Relaxed structures from a DFT study of interstitial Zn at the Frank partial of vacancy type in Si (Fd-3m)

They can include metastable forms and reference structures, such as a clean host or a free molecule. Learned potentials proposed many of the starting structures, and made any amorphous part.

The defect in the dipole's cell (Si616Zn, charge +1, net moment 1 μB), relaxed in r2SCAN:
617
Lattice="21.269 -20.057 -2.2998 19.0102 20.057 1.6686 0 0 15.3992" pbc="T T T"
Si 34.013 -6.097 -0.573
Si 34.018 -3.704 -0.586
Si 36.239 -2.808 -0.601
Si 31.845 -7.117 -0.538
Si 29.478 -3.415 -0.5
Si 22.958 -13.41 -0.355
Si 22.991 -11.063 -0.36
Si 29.695 -10.639 -0.44
Si 25.218 -10.216 -0.387
Si 25.243 -7.87 -0.387
Si 20.748 -7.283 -0.357
Si 27.425 -6.922 -0.421
Si 20.765 -4.969 -0.357
Si 27.43 -4.583 -0.4
Si 22.978 -4.192 -0.363
Si 18.637 -1.135 -0.383
Si 18.386 -17.289 -0.329
Si 20.665 -16.537 -0.338
Si 20.7 -14.189 -0.334
Si 16.149 -13.307 -0.295
Si 16.183 -10.939 -0.291
Si 18.469 -10.33 -0.326
Si 18.503 -8.007 -0.337
Si 14.019 -6.857 -0.293
Si 14.042 -4.527 -0.331
Si 16.352 -4.16 -0.349
Si 22.93 -1.895 -0.33
Si 25.088 -1.08 -0.291
Si 11.749 -9.672 -0.192
Si 11.725 -7.29 -0.161
Si 25.109 1.184 -0.158
Si 7.339 -6.025 -0.083
Si 7.375 -3.616 -0.039
Si 9.65 -2.875 -0.045
Si 0.53 0.386 0.031
Si 2.784 -0.382 0.051
Si 7.296 0.434 0.137
Si 9.536 -0.351 0.249
Si 29.245 1.343 1.047
Si 30.767 -0.425 1.2
Si 13.2 -1.362 1.265
Si 33.058 -0.543 1.287
Si 39.651 -0.387 1.311
Si 37.393 0.382 1.293
Si 30.721 -6.436 1.411
Si 30.729 -4.039 1.395
Si 32.919 -2.978 1.366
Si 15.481 -1.139 1.419
Si 30.404 3.385 1.397
Si 32.792 3.665 1.379
Si 32.876 6.102 1.414
Si 26.343 -13.287 1.545
Si 26.371 -10.918 1.534
Si 28.559 -9.939 1.498
Si 28.593 -7.562 1.496
Si 24.116 -7.159 1.547
Si 19.688 -1.912 1.532
Si 15.458 1.123 1.517
Si 28.524 7.451 1.488
Si 28.5 9.82 1.519
Si 21.821 -17.295 1.585
Si 24.084 -16.503 1.576
Si 17.281 -14.125 1.618
Si 24.109 -14.144 1.567
Si 19.562 -13.429 1.594
Si 19.6 -11.088 1.595
Si 21.856 -10.327 1.569
Si 15.103 -10.066 1.642
Si 21.887 -7.991 1.567
Si 15.11 -7.724 1.625
Si 17.403 -7.226 1.589
Si 17.436 -4.929 1.574
Si 24.134 -4.825 1.565
Si 19.66 -4.217 1.566
Si 26.333 -3.902 1.559
Si 12.965 -3.643 1.592
Si 21.848 -1.145 1.576
Si 21.821 1.157 1.63
Si 17.568 1.943 1.586
Si 23.953 4.204 1.619
Si 26.244 4.609 1.572
Si 26.251 6.947 1.58
Si 21.772 8.05 1.639
Si 21.783 10.369 1.645
Si 24.059 11.006 1.607
Si 24.074 13.364 1.625
Si 12.829 -10.601 1.715
Si 26.238 -1.58 1.664
Si 23.986 1.924 1.717
Si 17.362 4.219 1.669
Si 12.768 4.396 1.738
Si 19.558 5.005 1.651
Si 19.539 7.312 1.667
Si 14.979 7.785 1.713
Si 15.008 10.144 1.722
Si 17.231 11.032 1.689
Si 17.257 13.384 1.694
Si 19.51 14.185 1.668
Si 19.534 16.535 1.68
Si 21.807 17.294 1.667
Si 8.396 -6.955 1.827
Si 10.647 -6.342 1.789
Si 10.657 -3.929 1.838
Si 12.791 6.771 1.757
Si 10.55 10.543 1.776
Si 3.951 -3.542 1.915
Si 6.224 -2.792 1.902
Si 10.683 3.126 1.936
Si 6.206 3.643 1.941
Si 6.215 6.032 1.915
Si 8.4 7.019 1.883
Si 6.172 -0.385 2.036
Si 3.929 0.404 1.988
Si 3.964 2.793 1.951
Si 10.564 0.666 2.232
Si 27.957 -0.08 2.392
Si 12.621 -0.118 3.133
Si 29.834 -1.107 3.229
Si 36.312 -0.414 3.236
Si 34.087 0.381 3.226
Si 31.86 -7.137 3.337
Si 34.028 -6.113 3.297
Si 34.05 -3.726 3.29
Si 36.263 -2.812 3.258
Si 33.968 2.808 3.279
Si 36.245 3.564 3.265
Si 29.698 -10.645 3.419
Si 27.45 -6.894 3.438
Si 29.61 -3.459 3.384
Si 16.498 -1.895 3.355
Si 18.649 -1.136 3.445
Si 14.244 1.577 3.434
Si 29.552 4.199 3.432
Si 29.579 6.563 3.434
Si 31.849 7.071 3.36
Si 18.393 -17.284 3.519
Si 20.669 -16.532 3.511
Si 20.705 -14.184 3.515
Si 22.964 -13.404 3.495
Si 22.997 -11.055 3.491
Si 18.464 -10.339 3.524
Si 25.227 -10.204 3.465
Si 18.49 -8.018 3.513
Si 25.26 -7.853 3.467
Si 20.731 -7.299 3.494
Si 20.735 -4.99 3.494
Si 14.042 -4.528 3.517
Si 27.476 -4.541 3.473
Si 16.353 -4.161 3.497
Si 22.938 -4.219 3.488
Si 22.827 -1.931 3.517
Si 18.607 1.163 3.497
Si 20.757 1.935 3.541
Si 27.289 3.719 3.528
Si 22.867 4.971 3.548
Si 25.158 7.805 3.513
Si 25.153 10.149 3.519
Si 27.421 10.724 3.464
Si 16.159 -13.315 3.553
Si 16.18 -10.949 3.558
Si 14.017 -6.86 3.555
Si 24.949 -1.112 3.552
Si 13.974 3.855 3.636
Si 20.658 4.241 3.565
Si 16.162 4.807 3.604
Si 16.15 7.133 3.629
Si 22.877 7.272 3.555
Si 18.372 7.99 3.597
Si 18.385 10.323 3.607
Si 20.635 11.103 3.575
Si 20.659 13.442 3.587
Si 16.109 14.121 3.623
Si 22.934 14.155 3.558
Si 16.125 16.486 3.622
Si 18.38 17.293 3.607
Si 11.745 -9.68 3.658
Si 11.724 -7.295 3.688
Si 24.905 1.154 3.697
Si 11.653 7.457 3.696
Si 11.69 9.841 3.698
Si 13.865 10.854 3.654
Si 13.89 13.23 3.652
Si 7.336 -6.024 3.768
Si 7.372 -3.614 3.811
Si 9.648 -2.874 3.805
Si 9.543 6.294 3.807
Si 2.782 -0.38 3.898
Si 0.529 0.386 3.878
Si 7.345 2.865 3.869
Si 9.534 3.869 3.855
Si 7.293 0.435 3.989
Si 27.176 1.419 3.95
Si 9.536 -0.349 4.101
Si 30.793 0.283 4.973
Si 13.212 -1.362 5.112
Si 33 -0.479 5.125
Si 32.912 -2.93 5.204
Si 39.681 -0.386 5.177
Si 37.44 0.387 5.168
Si 30.59 2.92 5.189
Si 32.855 3.661 5.224
Si 30.738 -6.447 5.29
Si 30.78 -4.055 5.289
Si 15.495 -1.139 5.263
Si 32.892 6.09 5.261
Si 21.818 -17.295 5.439
Si 24.083 -16.502 5.428
Si 24.109 -14.142 5.419
Si 19.566 -13.428 5.446
Si 26.343 -13.285 5.397
Si 19.6 -11.088 5.445
Si 26.374 -10.913 5.386
Si 21.856 -10.327 5.419
Si 28.562 -9.935 5.353
Si 21.882 -7.994 5.416
Si 28.602 -7.555 5.354
Si 17.39 -7.237 5.44
Si 24.11 -7.158 5.394
Si 17.42 -4.94 5.425
Si 24.115 -4.828 5.408
Si 19.641 -4.228 5.418
Si 26.303 -3.887 5.396
Si 12.967 -3.642 5.44
Si 19.644 -1.922 5.386
Si 21.79 -1.151 5.433
Si 15.467 1.124 5.355
Si 17.579 1.941 5.419
Si 26.215 4.607 5.444
Si 26.238 6.944 5.435
Si 28.511 7.454 5.366
Si 28.494 9.821 5.384
Si 17.288 -14.124 5.471
Si 15.093 -10.082 5.49
Si 15.099 -7.737 5.475
Si 26.104 -1.582 5.512
Si 21.725 1.149 5.496
Si 17.362 4.217 5.515
Si 23.925 4.199 5.48
Si 19.556 5.002 5.495
Si 19.537 7.31 5.513
Si 21.77 8.047 5.485
Si 21.78 10.367 5.492
Si 17.231 11.032 5.538
Si 24.056 11.006 5.451
Si 17.258 13.385 5.543
Si 24.072 13.365 5.472
Si 19.509 14.186 5.517
Si 19.535 16.536 5.529
Si 21.806 17.297 5.515
Si 12.817 -10.622 5.562
Si 10.648 -6.342 5.637
Si 23.862 1.923 5.583
Si 12.769 4.395 5.587
Si 12.791 6.77 5.608
Si 14.979 7.784 5.564
Si 15.008 10.143 5.574
Si 10.558 10.53 5.642
Si 8.395 -6.949 5.678
Si 10.659 -3.928 5.686
Si 8.401 7.015 5.737
Si 3.948 -3.537 5.765
Si 6.221 -2.788 5.752
Si 3.917 0.404 5.843
Si 3.961 2.792 5.803
Si 10.684 3.126 5.785
Si 6.204 3.641 5.793
Si 6.215 6.029 5.768
Si 6.164 -0.382 5.887
Si 27.702 0.131 5.887
Si 10.573 0.666 6.082
Si 29.718 -0.708 6.808
Si 12.634 -0.116 6.981
Si 34.027 -6.089 7.144
Si 34.042 -3.689 7.133
Si 29.585 -3.194 7.124
Si 36.264 -2.805 7.108
Si 36.306 -0.409 7.084
Si 34.086 0.395 7.057
Si 33.998 2.816 7.135
Si 36.265 3.567 7.123
Si 31.871 -7.138 7.204
Si 16.489 -1.898 7.214
Si 29.595 3.998 7.154
Si 29.598 6.431 7.223
Si 31.844 7.044 7.199
Si 22.965 -13.399 7.347
Si 23.002 -11.047 7.34
Si 29.701 -10.645 7.271
Si 25.234 -10.185 7.313
Si 25.272 -7.826 7.311
Si 20.724 -7.305 7.342
Si 27.464 -6.835 7.277
Si 20.723 -4.999 7.343
Si 27.502 -4.456 7.29
Si 16.346 -4.164 7.349
Si 22.922 -4.227 7.335
Si 18.637 -1.139 7.312
Si 14.263 1.576 7.283
Si 27.417 10.731 7.315
Si 18.391 -17.284 7.381
Si 20.67 -16.533 7.368
Si 20.706 -14.183 7.368
Si 16.157 -13.316 7.402
Si 16.178 -10.952 7.408
Si 18.461 -10.342 7.374
Si 18.484 -8.023 7.363
Si 14.013 -6.865 7.404
Si 14.037 -4.532 7.367
Si 22.76 -1.945 7.376
Si 24.862 -1.119 7.411
Si 18.562 1.159 7.36
Si 20.7 1.936 7.41
Si 27.292 3.71 7.362
Si 20.641 4.242 7.419
Si 22.848 4.974 7.404
Si 22.867 7.274 7.408
Si 25.145 7.814 7.357
Si 18.372 7.989 7.446
Si 25.148 10.156 7.366
Si 20.633 11.104 7.424
Si 20.657 13.443 7.437
Si 22.93 14.16 7.404
Si 11.744 -9.685 7.502
Si 11.72 -7.299 7.535
Si 24.829 1.149 7.535
Si 13.976 3.852 7.484
Si 16.163 4.804 7.453
Si 16.151 7.131 7.479
Si 18.384 10.323 7.457
Si 13.87 10.847 7.513
Si 13.901 13.221 7.517
Si 16.117 14.118 7.479
Si 16.138 16.483 7.481
Si 18.389 17.293 7.463
Si 7.334 -6.013 7.613
Si 11.657 7.45 7.552
Si 11.696 9.833 7.56
Si 7.373 -3.607 7.658
Si 9.65 -2.872 7.653
Si 27.097 1.419 7.691
Si 7.346 2.864 7.72
Si 9.536 3.866 7.706
Si 9.546 6.29 7.66
Si 2.778 -0.381 7.764
Si 0.522 0.387 7.753
Si 7.295 0.434 7.836
Si 9.538 -0.349 7.946
Si 30.713 0.372 8.749
Si 32.928 -0.44 8.932
Si 32.886 -2.885 9.039
Si 13.211 -1.361 8.965
Si 39.639 -0.385 9.047
Si 37.374 0.386 9.047
Si 30.583 2.934 9.044
Si 30.706 -6.362 9.098
Si 30.719 -3.921 9.063
Si 15.493 -1.139 9.122
Si 32.852 3.666 9.068
Si 32.891 6.09 9.109
Si 26.344 -13.279 9.245
Si 26.375 -10.905 9.232
Si 28.56 -9.919 9.193
Si 28.602 -7.531 9.186
Si 24.109 -7.155 9.239
Si 24.118 -4.826 9.248
Si 26.305 -3.877 9.225
Si 15.465 1.124 9.221
Si 28.525 7.405 9.161
Si 28.501 9.79 9.206
Si 21.819 -17.294 9.292
Si 24.084 -16.499 9.28
Si 17.278 -14.128 9.322
Si 24.11 -14.139 9.269
Si 19.56 -13.431 9.297
Si 19.598 -11.09 9.294
Si 21.854 -10.327 9.268
Si 15.095 -10.077 9.339
Si 21.882 -7.994 9.263
Si 15.1 -7.733 9.325
Si 17.391 -7.235 9.29
Si 17.42 -4.938 9.277
Si 19.64 -4.227 9.271
Si 12.968 -3.64 9.29
Si 19.642 -1.922 9.256
Si 26.067 -1.58 9.335
Si 21.788 -1.151 9.313
Si 17.577 1.941 9.296
Si 23.925 4.199 9.324
Si 26.214 4.631 9.262
Si 19.547 5.004 9.349
Si 26.236 6.961 9.268
Si 21.764 8.051 9.337
Si 21.778 10.371 9.342
Si 24.05 11.02 9.293
Si 24.07 13.375 9.317
Si 12.82 -10.612 9.41
Si 21.693 1.149 9.351
Si 23.824 1.925 9.432
Si 17.355 4.216 9.369
Si 12.772 4.39 9.438
Si 19.533 7.311 9.366
Si 14.982 7.781 9.418
Si 15.012 10.14 9.431
Si 17.233 11.031 9.393
Si 17.259 13.385 9.401
Si 19.511 14.186 9.372
Si 19.534 16.536 9.388
Si 21.806 17.295 9.372
Si 8.396 -6.946 9.514
Si 10.649 -6.339 9.485
Si 10.66 -3.926 9.535
Si 12.796 6.763 9.461
Si 10.562 10.528 9.502
Si 3.952 -3.542 9.618
Si 6.225 -2.79 9.604
Si 27.669 0.134 9.599
Si 10.685 3.123 9.636
Si 6.205 3.643 9.643
Si 6.216 6.031 9.619
Si 8.402 7.015 9.588
Si 6.173 -0.384 9.738
Si 3.929 0.404 9.693
Si 3.962 2.793 9.654
Si 10.568 0.664 9.931
Si 29.666 -0.666 10.574
Si 12.624 -0.12 10.832
Si 31.841 -7.102 11.016
Si 34.005 -6.07 10.991
Si 33.993 -3.666 10.984
Si 29.571 -3.163 10.974
Si 36.227 -2.801 10.965
Si 36.186 -0.405 10.966
Si 33.897 0.392 10.953
Si 33.963 2.819 10.993
Si 36.245 3.56 10.978
Si 29.581 4.06 10.987
Si 31.844 7.057 11.044
Si 29.697 -10.639 11.11
Si 27.465 -6.835 11.117
Si 27.503 -4.455 11.121
Si 16.494 -1.892 11.072
Si 14.249 1.574 11.139
Si 29.592 6.473 11.063
Si 27.418 10.736 11.137
Si 18.379 -17.284 11.232
Si 20.662 -16.533 11.219
Si 20.703 -14.182 11.218
Si 22.963 -13.398 11.196
Si 23.001 -11.046 11.189
Si 18.463 -10.338 11.223
Si 25.233 -10.184 11.16
Si 18.489 -8.018 11.212
Si 25.272 -7.824 11.154
Si 20.73 -7.302 11.192
Si 20.731 -4.994 11.193
Si 14.043 -4.524 11.218
Si 16.353 -4.158 11.203
Si 22.934 -4.227 11.183
Si 22.804 -1.944 11.244
Si 18.643 -1.135 11.178
Si 18.59 1.164 11.232
Si 27.28 3.77 11.176
Si 22.847 4.977 11.248
Si 25.139 7.849 11.184
Si 25.145 10.181 11.203
Si 16.154 -13.309 11.253
Si 16.18 -10.944 11.258
Si 14.02 -6.855 11.255
Si 24.921 -1.123 11.292
Si 20.735 1.939 11.295
Si 13.975 3.85 11.339
Si 20.642 4.244 11.268
Si 16.162 4.803 11.308
Si 16.153 7.128 11.332
Si 22.869 7.279 11.255
Si 18.373 7.989 11.3
Si 18.387 10.321 11.309
Si 20.636 11.104 11.276
Si 20.661 13.442 11.288
Si 16.112 14.125 11.333
Si 22.935 14.155 11.258
Si 16.122 16.491 11.339
Si 18.378 17.295 11.32
Si 11.75 -9.668 11.351
Si 11.727 -7.287 11.385
Si 24.794 1.145 11.38
Si 27.046 1.478 11.365
Si 11.659 7.445 11.403
Si 11.701 9.827 11.412
Si 13.868 10.858 11.363
Si 13.892 13.238 11.368
Si 7.339 -6.025 11.463
Si 7.375 -3.616 11.509
Si 9.65 -2.875 11.504
Si 9.547 6.288 11.509
Si 2.785 -0.382 11.606
Si 0.532 0.387 11.592
Si 7.347 2.862 11.57
Si 9.537 3.865 11.555
Si 7.297 0.433 11.688
Si 9.537 -0.351 11.798
Si 30.355 0.508 12.589
Si 13.202 -1.362 12.816
Si 30.693 -6.39 12.941
Si 30.672 -3.965 12.926
Si 32.822 -2.914 12.919
Si 32.68 -0.468 12.869
Si 39.649 -0.387 12.871
Si 37.39 0.387 12.86
Si 30.539 3.047 12.9
Si 32.837 3.687 12.922
Si 28.556 -9.929 13.038
Si 28.585 -7.547 13.034
Si 15.483 -1.139 12.972
Si 32.885 6.112 12.962
Si 28.514 7.484 12.983
Si 28.497 9.843 13.042
Si 21.821 -17.296 13.136
Si 24.085 -16.502 13.126
Si 24.109 -14.142 13.117
Si 19.557 -13.43 13.146
Si 26.343 -13.283 13.092
Si 19.599 -11.088 13.144
Si 26.37 -10.911 13.08
Si 21.856 -10.325 13.118
Si 21.89 -7.989 13.111
Si 17.405 -7.222 13.141
Si 24.121 -7.152 13.088
Si 17.437 -4.926 13.128
Si 24.135 -4.817 13.095
Si 19.66 -4.215 13.124
Si 26.338 -3.886 13.072
Si 12.967 -3.642 13.142
Si 19.675 -1.909 13.112
Si 15.458 1.124 13.071
Si 17.569 1.942 13.147
Si 26.188 4.721 13.053
Si 26.23 7.031 13.095
Si 17.272 -14.127 13.173
Si 15.11 -10.055 13.19
Si 15.113 -7.715 13.175
Si 26.257 -1.565 13.155
Si 21.83 -1.138 13.172
Si 27.89 0.233 13.181
Si 21.784 1.165 13.23
Si 17.361 4.218 13.222
Si 23.927 4.21 13.167
Si 19.556 5.004 13.204
Si 19.538 7.311 13.218
Si 21.771 8.051 13.188
Si 21.782 10.37 13.193
Si 17.234 11.031 13.241
Si 24.058 11.008 13.153
Si 17.261 13.384 13.248
Si 24.074 13.365 13.173
Si 19.512 14.185 13.221
Si 19.536 16.534 13.235
Si 21.808 17.294 13.22
Si 12.837 -10.581 13.263
Si 10.649 -6.341 13.337
Si 23.942 1.933 13.347
Si 12.77 4.389 13.29
Si 12.796 6.761 13.311
Si 14.982 7.781 13.265
Si 15.013 10.14 13.275
Si 10.549 10.551 13.33
Si 8.398 -6.954 13.373
Si 10.658 -3.929 13.387
Si 8.401 7.019 13.432
Si 3.953 -3.543 13.466
Si 6.226 -2.793 13.453
Si 3.93 0.403 13.54
Si 3.965 2.792 13.502
Si 10.684 3.123 13.486
Si 6.206 3.643 13.491
Si 6.216 6.032 13.465
Si 6.173 -0.386 13.586
Si 10.565 0.665 13.781
Zn 29.618 -1.048 14.578
Si 12.62 -0.119 14.683
Si 33.962 0.387 14.726
Si 36.229 -0.41 14.755
Si 33.936 2.813 14.842
Si 36.227 3.56 14.832
Si 29.558 4.276 14.799
Si 16.489 -1.894 14.916
Si 27.275 3.914 14.938
Si 29.591 6.621 14.889
Si 31.862 7.097 14.899
Si 14.245 1.575 14.989
Si 27.404 1.609 14.992
Si 27.422 10.726 15.004
Si 18.59 1.163 15.071
Si 20.737 1.938 15.13
Si 20.656 4.244 15.122
Si 22.866 4.979 15.103
Si 22.876 7.279 15.107
Si 25.155 7.818 15.064
Si 18.374 7.99 15.149
Si 25.152 10.158 15.071
Si 20.637 11.103 15.126
Si 20.662 13.441 15.138
Si 22.936 14.154 15.109
Si 13.975 3.852 15.189
Si 16.162 4.806 15.157
Si 16.152 7.132 15.18
Si 11.654 7.455 15.244
Si 11.691 9.84 15.245
Si 18.388 10.322 15.158
Si 13.865 10.855 15.202
Si 13.889 13.232 15.199
Si 16.109 14.122 15.174
Si 16.121 16.487 15.175
Si 18.377 17.293 15.161
Si 7.346 2.864 15.419
Si 9.535 3.868 15.404
Si 9.544 6.293 15.356
